Within derived from r2SCAN and from the RPA on formation and cohesion (on r2SCAN's orbitals), Bi2Te2O7 (C2/m) is found to have an excess of the RPA's formation energy over the functional's of -0.02 eV per atom.
orthorhombic Ba4FMn2O11SbTa (Cmc2_1, #36) was studied in HSE06 hybrid DFT, where its computed least direct gap equals 1.36 eV.
Within r2SCAN+U, triclinic CuGe4O12Yb2 (P-1, #2) is found to have an energy of formation of -2.25 eV/atom.
Within r2SCAN meta-GGA, the (0 1 0) surface of orthorhombic lithium gallium disulfide is found to have an ionization energy of 6.61 eV.
tetragonal CuNi5SbSe2 (I4mm, #107) was studied in r2SCAN meta-GGA, where its energy of formation equals -0.19 eV/atom.
Within r2SCAN+rVV10, monoclinic yttrium gold indium selenide YAu2InSe5 (P2_1/m, #11) is found to have a volume of 27.4 Å³/atom.
Within r2SCAN meta-GGA, trigonal molybdenum rhenium hydride Mo2Re2H3 (P-3m1, #164) is found to have a density of 14.33 g/cm³, an energy above competing phases of 22 meV/atom, a cohesive energy of 4.75 eV/atom and a states at Fermi level of 0.35 per eV per atom.
Within r2SCAN meta-GGA, tetragonal manganese ruthenium arsenide MnRuAs (P4/nmm, #129) is found to have an energy of formation of -0.35 eV/atom.
Within r2SCAN+rVV10, monoclinic cupric pyrophosphate (C2/c, #15) is found to have a net moment of 0.00 μB/atom.
monoclinic CoBi3 intermetallic (P2/c, #13) was studied in r2SCAN+rVV10, where its net moment equals 0.41 μB/atom.
Experimentally, MnS2 (hauerite, Pa-3) has a density of 3.46 g/cm³ (specific gravity). Within r2SCAN+rVV10, MnS2 (P42/nmc) is found to have a density of 3.15 g/cm³, an energy above competing phases of 427 meV/atom, a cohesive energy of 3.58 eV/atom and a states at Fermi level of 0.46 per eV per atom.
Within r2SCAN meta-GGA, BaVC (P4/nmm) is found to have a volume of 27.2 Å³/atom.
CrIr (P-6m2) was studied in r2SCAN meta-GGA, where its shear modulus equals 135 GPa and its Young's modulus equals 336 GPa.
Within HSE06 hybrid DFT, monoclinic zinc molybdenum oxide Zn3MoO6 (C2, #5) is found to have a computed band gap of 3.24 eV.
Within DFT (PBEsol), the (0001) surface of trigonal magnesium vanadium molybdenum nitride Mg2V3Mo6N12 (P-31m, #162) is found to have a surface energy of 1.78 J/m2.
Within HSE06+D3, monoclinic SbSe4Y (Pc, #7) is found to have an energy of formation of -1.07 eV/atom.
Within r2SCAN+U, trigonal GeNiO5Pt (P-3, #147) is found to have a computed band gap of 1.45 eV.
Measurements on ZrN (B1, Fm-3m) find a formation enthalpy of -365.5 kJ/mol. hexagonal zirconium(III) nitride (P6_3/mmc, #194) was studied in r2SCAN meta-GGA, where its energy of formation equals -1.89 eV/atom.
Within HSE06 hybrid DFT, tetragonal copper zirconium oxide Cu2ZrO4 (I4_1/a, #88) is found to have an energy of formation of -1.90 eV/atom.
monoclinic GaMoSbSe5 (C2, #5) was studied in r2SCAN+rVV10, where its net moment equals 0.00 μB/atom.
Within r2SCAN meta-GGA, cubic potassium osmium niobium oxide K8Os3Nb5O24 (Pm-3m, #221) is found to have a volume of 12.4 Å³/atom.
Within r2SCAN meta-GGA, the (2 2 1) surface of cubic Mn3Sn intermetallic (Pm-3m, #221) is found to have a work function of 4.02 eV.
KSr2Be2(BC4O12)(CO3)2 (C2) was studied in r2SCAN meta-GGA, where its density equals 2.90 g/cm³, its energy above competing phases equals 38 meV/atom and its cohesive energy equals 5.92 eV/atom.
hexagonal TaV2In intermetallic (P6_3/mmc, #194) was studied in r2SCAN meta-GGA, where its density equals 9.29 g/cm³, its energy above competing phases equals 349 meV/atom and its cohesive energy equals 4.70 eV/atom.